Simulation summary

Ca2Ag5 in Ibam; r2SCAN; B_0 57 GPa
Dy(OH)2Br in P2_1/m; r2SCANh (remark: 4f levels left out); calculated minimum direct energy gap 5.15 eV; calculated E_gap with SO coupling 5.01 eV
Zn2Sn2As3N in C2; r2SCAN; formation energy -0.13 eV per atom
Tb2PtAl4Ge2 in I4/mmm; PBEsol; minimum eigenvalue of the electron-phonon resistivity tensor ρ_e-ph at 300 K 20.04 μΩ-cm; ratio of the largest to the smallest principal resistivity 4.32; electron-phonon resistivity at 77 K in the Ziman approximation 4.42 μΩ-cm; phonon-limited (1/ρ)(dρ/dT) at T = 300 K 0.361 % per K; electron momentum relaxation time at 300 K (Drude model) 11.0 fs; unscreened plasma energy ħω_p calculated with the PBEsol functional 4.06 eV
YTa2N4 in Pnma; r2SCAN; modulus of rigidity (G) 142 GPa; E 356 GPa
Ca2Ti3O8 in C2/m; HSEsol; calculated minimum direct energy gap 4.69 eV; density 3.76 g/cm^3; energy above the lowest-energy combination of other phases 2 meV/atom
Mn3PdS6 in R-3; Boltzmann equation in r2SCAN (remark: without scattering by electrons or spins; metallic, and in good metals electrons carry most of the heat; the lattice part leaves out scattering by electrons, so may be too high); κ_ph anisotropy ratio (max/min, 300 K, r2SCAN-BTE) 1.70; smallest eigenvalue of the κ_L tensor at 300 K (r2SCAN-BTE) 2.02 W m-1 K-1; mean κ_lat at T = 300 K obtained by solving the phonon Boltzmann equation with r2SCAN force constants 2.95 W m-1 K-1
ErFe4B(11-23) slab in P6/mmm; r2SCAN; surface energy γ 2.42 J m-2
Ag2ZnSiO4 in Pc; r2SCANh; calculated minimum direct energy gap 2.01 eV; calculated E_gap with SO coupling 1.86 eV; density 5.99 g/cm^3; energy above the lowest-energy combination of other phases 5 meV/atom
GdPt2O4 in I41/a; r2SCAN (remark: the magnetic order is undecided); maximum on-site magnetic moment 6.88 μ_B; saturation magnetisation μ_0M_s 0.00 T; abs(P(E_F)) 0.00 %; energy gain of the FM state over the most stable alternative spin configuration 0.0 meV per magnetic atom
Pr2Ni3Si5 in Ibam; r2SCAN (remark: 4f moments left out); magnetic moment 0.00 μB per atom
Y3ThBi4 in Cmmm, (201) surface; r2SCAN; surface energy γ 0.54 J m-2
CsAgZrTe3 in Cmcm; r2SCAN+rVV10; density 5.98 g/cm^3; energy above the lowest-energy combination of other phases 29 meV/atom; cohesive energy E_c 3.85 eV per atom
Y2SeS2 in Immm; r2SCAN+rVV10; lattice thermal conductivity κ_a at 300 K from r2SCAN BTE calculations 11.07 W m-1 K-1; b-axis lattice thermal conductivity at 300 K from the Boltzmann transport equation with r2SCAN 8.47 W m-1 K-1; phonon thermal conductivity along the c axis at 300 K from r2SCAN Boltzmann transport calculations 5.42 W m-1 K-1; Λ_50 at 300 K (phonon BTE, r2SCAN) 30.5 nm; r2SCAN-BTE orientationally averaged lattice thermal conductivity at 300 K in the isotopically pure limit 8.41 W m-1 K-1; proportion of heat-carrying phonon scattering due to four-phonon interactions in an r2SCAN BTE calculation at 300 K 16.0 %
C15 SrPt2(331) slab; r2SCAN+rVV10; surface energy γ 1.48 J m-2
ScHfSn in P6_3/mmc; PBEsol; density 9.02 g/cm^3; energy above the lowest-energy combination of other phases 75 meV/atom; Fermi-level density of states 1.29 per eV per atom
chalcopyrite magnesium silicon phosphide; r2SCAN; formation energy -0.53 eV per atom
Sc6Co2In in Immm, (100) surface; r2SCAN; vacuum work function 2.86 eV
Sc3In2Te6 in C2/m; Ziman's formula (on r2SCAN's electron-phonon coupling, with PBEsol's spin-orbit correction); temperature coefficient of the phonon-limited resistivity at 300 K (r2SCAN, with any spin-orbit correction) 0.347 % per K
spinel Lu2CdSe4; HSE06; calculated E_g 1.52 eV
Ca3Sn5 in Cmcm; isotropic Eliashberg theory in r2SCAN; superconducting critical temperature T_c (isotropic Migdal–Eliashberg, r2SCAN) 0.9 K
KErTe2 in R-3m; r2SCAN; density 5.47 g/cm^3; energy above the lowest-energy combination of other phases -149 meV/atom
CuGa3As2Se2 in P-4m2, pair: Cu Ga; PET-MAD scaled to r2SCAN+rVV10, in a cluster expansion on structures that the potential relaxed and DFT didn't; disordering temperature T_dis (DFT-scaled MLIP-CE) 3330 K; fractional antisite occupancy at 1000 K from a cluster expansion fitted to a machine-learning interatomic potential and scaled to DFT 2.0 %; chemical ordering energy from a cluster expansion fitted to a machine-learning potential and rescaled to DFT 108 meV/atom
PtSi3P2 in P1; r2SCAN; TDDFT absorption depth at 30.4 nm 48.8 nm; TDDFT absorption depth at 58.4 nm 20.7 nm; 30.4 nm reflectivity calculated with time-dependent DFT 0.40 %; 58.4 nm reflectivity calculated with time-dependent DFT 14.0 %; 1/e absorption depth at 30.4 nm normalised to that at 58.4 nm 2.4